Calculated properties

According to r²SCAN on HSE06 geometries, aluminum-site yttrium complexed with aluminum-site magnesium in α-aluminum(III) oxide (charge +2, spin 3/2, about C1 symmetry, nucleus: O with 3 Al at 1.87 to 2.02 Å, 4.75 Å from the atom with the most spin) (remark: in a test radical the isotropic part was over 25% off the all-electron value) has an a_iso(¹⁷O) of -24.8 MHz and an A_dip(¹⁷O) (A∥ = A_iso + 2A_dip) of -30.6 MHz. At the DD-PBE0 on HSE06 geometries level, hafnium-site indium in hafnium(IV) oxide in Pca21, No. 29 (charge +1, spin 1, about C1 symmetry, nucleus: O with 3 Hf at 2.04 to 2.25 Å, 2.42 Å from the atom with the most spin) (remark: a lower, rearranged state exists; the electron may be partly the host's own) shows an a_iso(¹⁷O) of -14.5 MHz, an A_dip(¹⁷O) (A∥ = A_iso + 2A_dip) of -17.6 MHz, a ¹⁷O NQCC of -3.65 MHz and a ∫(ρ↑ − ρ↓) dV over the atom's Voronoi cell of 0.215 electrons. At the HSE06 hybrid DFT level, Li on Ga's site next to N on O's site in β-Ga2O3 in C2/m (charge +1, spin 1, on the Ga site with 4 O at a mean 1.84 Å and the O site with 3 Ga at a mean 1.91 Å, about C1 symmetry, nucleus: O with 1 N at 1.27 Å, 1 Li at 1.92 Å and 1 Ga at 1.99 Å, 1.27 Å from the atom with the most spin) shows an a_iso(¹⁷O) of -23.5 MHz, an A_dip(¹⁷O) (A∥ = A_iso + 2A_dip) of 18.3 MHz, a ¹⁷O NQCC of -9.11 MHz, an EFG asymmetry parameter η of 0.37, a ∫(ρ↑ − ρ↓) dV over the atom's Voronoi cell of 0.398 electrons and a PAW-sphere s spin population of the atom of 0.007 electrons. According to DD-PBE0 on HSE06 geometries, an oxygen vacancy complexed with lanthanum-site germanium in hexagonal lanthanum sesquioxide in P-3m1, No. 164 (charge 0, spin 1/2, on the O site with 4 La at a mean 2.39 Å, about Cs symmetry, nucleus: O with 5 La at 2.40 to 2.85 Å, 3.19 Å from the atom with the most spin) (remark: this charge is never the stable one) has an a_iso(¹⁷O) of -14.3 MHz, an A_dip(¹⁷O) (A∥ = A_iso + 2A_dip) of -3.28 MHz, a ¹⁷O NQCC of 1.35 MHz and a ∫(ρ↑ − ρ↓) dV over the atom's Voronoi cell of 0.034 electrons. According to HSE06 hybrid DFT, magnesium-site cobalt in magnesium monoxide in Fm-3m, No. 225 (charge +2, spin 1/2, about D3d symmetry, nucleus: O with 6 Mg at 2.09 to 2.12 Å, 3.62 Å from the atom with the most spin, mean of 6 alike) has an a_iso(¹⁷O) of -0.28 MHz, an A_dip(¹⁷O) (A∥ = A_iso + 2A_dip) of -0.28 MHz, a ¹⁷O NQCC of -0.02 MHz, a ∫(ρ↑ − ρ↓) dV over the atom's Voronoi cell of 0.001 electrons and a net p-electron spin within the atom's projector augmented-wave sphere of 0.001 electrons. According to PBEsol on HSE06 geometries, silicon-site tin complexed with silicon-site phosphorus in α-quartz silicon(IV) oxide (charge 0, spin 1/2, about C1 symmetry, nucleus: O with 2 Si at 1.61 to 1.62 Å, 3.33 Å from the atom with the most spin) has an a_iso(¹⁷O) of -17.9 MHz, an A_dip(¹⁷O) (A∥ = A_iso + 2A_dip) of -1.83 MHz, a ¹⁷O NQCC of -5.16 MHz and a ∫(ρ↑ − ρ↓) dV over the atom's Voronoi cell of 0.034 electrons. According to DD-PBE0 on HSE06 geometries, germanium-site yttrium complexed with germanium-site aluminum in hexagonal germanium(IV) oxide (charge -1, spin 1/2, about C1 symmetry, nucleus: O with 1 Al at 1.81 Å and 1 Y at 2.22 Å, with the most spin) has an a_iso(¹⁷O) of -44.0 MHz, an A_dip(¹⁷O) (A∥ = A_iso + 2A_dip) of -132 MHz, a ¹⁷O NQCC of -16.4 MHz and a ∫(ρ↑ − ρ↓) dV over the atom's Voronoi cell of 0.924 electrons. According to PBEsol on HSE06 geometries, zirconium-site iridium in monoclinic zirconium(IV) oxide (charge +1, spin 1, about C1 symmetry, nucleus: O with 1 Ir at 1.85 Å and 2 Zr at 2.18 to 2.27 Å, 1.85 Å from the atom with the most spin) (remark: the ground state is unsure) has an a_iso(¹⁷O) of -6.09 MHz, an A_dip(¹⁷O) (A∥ = A_iso + 2A_dip) of 12.1 MHz, a ¹⁷O NQCC of -3.83 MHz and a ∫(ρ↑ − ρ↓) dV over the atom's Voronoi cell of 0.310 electrons.